DFT results

1. SiH₂Cl₂ on Si(100)-(2×1) where every dimer carries one OH on one atom and one H on the other, the OH always on the same side of the row, adsorbed without dissociation, 0.85/nm²: ωB97M-V//r2SCAN+rVV10 (remark: not checked against measurements) adsorbate binding energy Eb (more negative = stronger binding) -0.52 eV
2. TaF₅/α-quartz SiO₂(0001), geminal silanol density 9.7 nm⁻², adsorbed without dissociation, 0.70/nm²: HSE06-D3//r2SCAN+rVV10 (remark: the same calculation in r2SCAN+rVV10 missed its lab check; counts from the monomer, though the vapour can be largely dimers) adsorbate binding energy Eb (more negative = stronger binding) -1.17 eV
3. adsorbed NH₃ on fluorinated monoclinic-phase HfO₂(001) with a bridging F density of 7.6 nm⁻², adsorbed without dissociation, 0.95/nm²: RPBE-D3//r2SCAN+rVV10 (remark: not checked against measurements; one of several forms of this termination; the surface is metastable, as it has a lower form) adsorbate binding energy Eb (more negative = stronger binding) -1.34 eV